Calculated properties

r²SCAN gives V-phase Nb$_{4}$Ni$_{4}$Si$_{7}$ a volume of 13 Å³/atom.
r²SCAN predicts that Sc$_{2}$SiTe (space group R$\bar{3}$m, rhombohedral) has a shear modulus of 44 GPa and a Young's modulus of 110 GPa.